Q: What does HSE06 give for LiBi(CO3)2 (space group No. 5)?
A: The net magnetization is 0.00 μB per atom.

Q: What does r²SCAN+U give for MgFe2O4 (space group No. 14)?
A: The net magnetization is 0.00 μB per atom.
Experiment gives MgFe2O4 (spinel, Fd-3m) a saturation moment per atom of 0.157 μB (0 K).

Q: What does r2SCAN give for Sr2Re6S11 (space group No. 167)?
A: The net magnetization is 0.00 μB per atom.

Task: estimate the r²SCAN+rVV10 result for NaNb2Se4 (space group P3m1).
Answer: net magnetization 0.00 μB per atom